First-principles data

Calculations on GaP (F-43m) with B on 3.12% of the Ga sites (7.7×10²⁰ cm⁻³) (periodic array of neutral dopants, at the undoped r2SCAN lattice, no spin-orbit coupling) with HSE06 on r²SCAN geometries (remark: not checked against measurements) yield a number of free carriers per dopant in the host's bands of 0.00, a calculated band gap of the undoped host of 2.262 eV and a calculated gap between the doped cell's filled and empty bands (at the sampled k-points) of 2.228 eV. With TASK on r²SCAN+rVV10 geometries, we obtain for 2H-WSe2 (P63/mmc) with Sn on 4.17% of the W sites (6.7×10²⁰ cm⁻³) (bulk layered crystal, periodic array of neutral dopants, at the undoped r2SCAN+rVV10 lattice, site symmetry -6m2, no spin-orbit coupling) (remark: not checked against measurements; another form is close in energy, and other methods may prefer it; one dopant per cell can't show mixed charge states) a number of free carriers per dopant in the host's bands of 0.00. Calculations on AlSb (F-43m) with Sn on 3.12% of the Al sites (5.4×10²⁰ cm⁻³) (periodic array of neutral dopants, at the undoped r2SCAN+rVV10 lattice, no spin-orbit coupling) with HSE06 on r²SCAN geometries (remark: not checked against measurements; one dopant per cell can't show mixed charge states) yield a number of free carriers per dopant in the host's bands of 0.00. With TASK on r²SCAN geometries, we obtain for Lu-doped InGaZnO4 (R3m, 11.1% of Ga sites substituted, 1.4×10²¹ cm⁻³) (periodically doped crystal, Ga and Zn segregated by layer, neutral dopants, cell held at the pristine r2SCAN size and shape, no spin-orbit interaction) (remark: not checked against measurements) a number of free carriers per dopant in the host's bands of 0.00. With TASK on r²SCAN geometries, we obtain for β-Ga2O3 (C2/m) with 4.17% Lu occupancy of the Ga sublattice (N_Lu = 1.6×10²¹ cm⁻³) (neutral dopant in a periodic supercell, site coordinated by 6 O, undoped r2SCAN lattice parameters, C_s site symmetry, without SOC) (remark: not checked against measurements) a number of free carriers per dopant in the host's bands of 0.00. With TASK on r²SCAN geometries, we obtain for c-Si (Fd-3m) at a substitutional N doping level of 2.3×10²⁰ cm⁻³ (atomic fraction 0.463%) (without spin-orbit coupling, r2SCAN cell size and shape kept as before doping, periodically spaced neutral dopants, local point group 3m) (remark: not checked against measurements; another form is close in energy, and other methods may prefer it; one dopant per cell can't show mixed charge states) a number of free carriers per dopant in the host's bands of 0.00. With LAK on r²SCAN+rVV10 geometries, we obtain for 2H-MoTe2 (space group P63/mmc) with P replacing 1.56% of the Te atoms (4.1×10²⁰ cm⁻³) (layered bulk, periodic dopants (q = 0), undoped r2SCAN+rVV10 cell, w/o SOC) (remark: not checked against measurements; one dopant per cell can't show mixed charge states) a number of free carriers per dopant in the host's bands of 0.00. With TASK on r²SCAN geometries, we obtain for rutile GeO2 (P42/mnm) with Zr on 2.08% of the Ge sites (7.5×10²⁰ cm⁻³) (periodic array of neutral dopants, at the undoped r2SCAN lattice, no spin-orbit coupling) (remark: not checked against measurements) a number of free carriers per dopant in the host's bands of 0.00. With HSE06 on r²SCAN geometries, we obtain for anatase TiO2 (I41/amd) with Zr/(Zr+Ti) = 6.25% (1.8×10²¹ cm⁻³) (periodically doped with neutral impurities, r2SCAN cell parameters from before doping, excluding SOC) (remark: not checked against measurements) a number of free carriers per dopant in the host's bands of 0.00, a calculated band gap of the undoped host of 3.605 eV and a calculated gap between the doped cell's filled and empty bands (at the sampled k-points) of 3.639 eV. With TASK on r²SCAN geometries, we obtain for InAs:Ga (F-43m, N_Ga = 2.8×10²⁰ cm⁻³, 1.56% of In sites) (periodically repeated neutral impurity, at the pure host's r2SCAN+rVV10 lattice constants, SOC not included) (remark: not checked against measurements) a number of free carriers per dopant in the host's bands of 0.00. Calculations on α-Ga2O3 (R-3c) containing 1.3×10²¹ cm⁻³ substitutional Mo on Ga sites (3.12% site fraction) (periodically doped with neutral impurities, r2SCAN cell parameters from before doping, excluding SOC) with LAK on r²SCAN geometries (remark: not checked against measurements; one dopant per cell can't show mixed charge states) yield a number of free carriers per dopant in the host's bands of 0.00. With TASK on r²SCAN geometries, we obtain for GaAlAs2 (P-4m2) doped with carbon to 6.8×10²⁰ cm⁻³ (6.25% of the aluminum sites) (chemically ordered alloy, periodic neutral impurities, r2SCAN lattice of the undoped host, spin-orbit coupling neglected) (remark: not checked against measurements; one dopant per cell can't show mixed charge states) a number of free carriers per dopant in the host's bands of 0.00. Calculations on 3C-SiC (F-43m) with Ti on 1.56% of the Si sites (7.6×10²⁰ cm⁻³) (periodic array of neutral dopants, at the undoped r2SCAN lattice, no spin-orbit coupling) with r2SCAN (remark: not checked against measurements) yield a number of free carriers per dopant in the host's bands of 0.00. Calculations on InGaZnO4 (R3m) doped with lanthanum to 7.7×10²⁰ atoms/cm³ (6.25% of the gallium sites) (periodically doped crystal, Ga and Zn segregated by layer, neutral dopants, cell held at the pristine r2SCAN size and shape, no spin-orbit interaction) with TASK on r²SCAN geometries (remark: not checked against measurements) yield a number of free carriers per dopant in the host's bands of 0.00. With TASK on r²SCAN geometries, we obtain for GaSb:Y (F-43m, N_Y = 5.5×10²⁰ cm⁻³, 3.12% of Ga sites) (q = 0 dopants in a periodic supercell, undoped-host r2SCAN+rVV10 lattice parameters, 3m site symmetry, scalar-relativistic) (remark: not checked against measurements; another form is close in energy, and other methods may prefer it) a number of free carriers per dopant in the host's bands of 0.00. With HSE06 on r²SCAN geometries, we obtain for substitutionally Ge-doped MgZnO2 (Pmc21, 6.25% of Zn sites, 1.3×10²¹ cm⁻³) (ordered alloy, periodic neutral dopants, undoped r2SCAN lattice, site symmetry m, no SOC) (remark: not checked against measurements; another form is close in energy, and other methods may prefer it; one dopant per cell can't show mixed charge states) a number of free carriers per dopant in the host's bands of 0.00.